DFT results

Calculations on MgMnRhPt in F-43m with HSE yield a magnetic moment of 1.21 μB per atom.

With r²SCAN, we obtain for Fe3Pt2PdNi6 in Pmm2 a magnetic moment of 1.28 μB per atom.

Calculations on Zr2IrCo in R-3m with PBEsol+SOC yield a magnetic moment of 0.00 μB per atom.

Calculations on CoIrCuZn in F-43m with v2-sregTM (remark: doubtful: the run may have ended in a false, metastable or unconverged electronic or spin state) yield a magnetic moment of 0.59 μB per atom.

Calculations on Ba2CoB2O6 in R-3m (+3.6% biaxial strain in the (0001) plane) with r²SCAN+SOC yield a magnetic moment of 0.27 μB per atom.

With vdW-DF2, we obtain for MoCo3B2 in P6/mmm (on the lattice of NbCo3B2) (remark: doubtful) a magnetic moment of 0.00 μB per atom.

Calculations on Y2CoCrO6 in R-3 with vdW-DF-C09 yield a magnetic moment of 0.30 μB per atom.

Calculations on BiVSe4 in Pnna with GGA-PBEsol yield a magnetic moment of 0.02 μB per atom.

With r²SCAN, we obtain for Ta2MoO6 in P-31m a magnetic moment of 0.38 μB per atom.

Calculations on V3HfCN3 in P4/mmm (on the lattice of Ti3HfCN3) with v2-sregTM yield a magnetic moment of 0.43 μB per atom.

Calculations on CoPt in R-3m (at 10 GPa) with r²SCAN yield a magnetic moment of 1.09 μB per atom. As measured, CoPt (tetragonal, P4/mmm) at ambient pressure has a saturation moment per atom of 1.18 μB (low temperature).

With HSE, we obtain for SrCaFeGeO6 in P4/nmm a magnetic moment of 0.40 μB per atom.

With rev-vdW-DF2, we obtain for rhenium(VI) fluoride in P-31m a magnetic moment of 0.14 μB per atom.

With GGA-PBEsol, we obtain for Co4Fe3Ni in P-4m2 (at 12 GPa) a magnetic moment of 1.73 μB per atom.

With GGA-PBEsol, we obtain for Fe2Pd8Pt in C2/m a magnetic moment of 0.83 μB per atom.

With HSE, we obtain for MoRuIrO6 in P-3m1 (at 4 GPa) a magnetic moment of 0.21 μB per atom.